At the r2SCAN+rVV10 level, orthorhombic KNaSe (space group Pnma) shows a shear modulus of 15 GPa and a Young's modulus of 38 GPa.
According to GGA-PBEsol, columbite CaNb<sub>2</sub>O<sub>6</sub> has a shear modulus of 51 GPa and a Young's modulus of 130 GPa.
At the GGA-PBEsol level, tetragonal Y<sub>4</sub>SbSe<sub>3</sub> (space group I4/mmm) shows a shear modulus of 38 GPa and a Young's modulus of 99 GPa.
At the r2SCAN+rVV10 level, tetragonal Y<sub>4</sub>Cu<sub>2</sub>AuSb<sub>8</sub> (space group I-42m) shows a shear modulus of 30 GPa and a Young's modulus of 79 GPa.
According to r²SCAN, Hf2FeSi2 (space group C2/m) has a shear modulus of 105 GPa and a Young's modulus of 256 GPa.
At the r²SCAN level, tetragonal Sr<sub>4</sub>In<sub>2</sub>N (space group I4<sub>1</sub>/amd) shows a shear modulus of 26 GPa and a Young's modulus of 62 GPa.
At the r2SCAN+rVV10 level, orthorhombic C<sub>8</sub>N<sub>2</sub>F<sub>4</sub> (space group P2<sub>1</sub>2<sub>1</sub>2<sub>1</sub>) shows a shear modulus of 5 GPa and a Young's modulus of 14 GPa.
According to r2SCAN+rVV10, tetragonal CuGa<sub>3</sub>P<sub>2</sub>Se<sub>2</sub> (space group P-4m2) has a shear modulus of 42 GPa and a Young's modulus of 108 GPa.
According to r²SCAN, CaB2C2 (space group I4/mcm) has a shear modulus of 103 GPa and a Young's modulus of 249 GPa.
According to r²SCAN, Ag3Sb (space group Pmmn) has a shear modulus of 19 GPa and a Young's modulus of 54 GPa.
At the r²SCAN level, orthorhombic BaPd<sub>2</sub>Al<sub>5</sub> (space group Immm) shows a shear modulus of 48 GPa and a Young's modulus of 118 GPa.
According to r²SCAN, ilmenite CdSnO<sub>3</sub> (space group R-3) has a shear modulus of 49 GPa and a Young's modulus of 134 GPa.
According to r²SCAN, monoclinic Ba<sub>2</sub>SrZn<sub>2</sub>P<sub>4</sub> (space group C2/m) has a shear modulus of 33 GPa and a Young's modulus of 82 GPa.
At the r²SCAN level, orthorhombic LaOS (space group Cmce) shows a shear modulus of 43 GPa and a Young's modulus of 111 GPa.
At the r²SCAN level, monoclinic Ca<sub>2</sub>TaMoO<sub>6</sub> (space group P2<sub>1</sub>/c) shows a shear modulus of 88 GPa and a Young's modulus of 227 GPa.
According to r²SCAN, tetragonal Co<sub>2</sub>ZnGa (space group I4/mmm) has a shear modulus of 87 GPa and a Young's modulus of 216 GPa.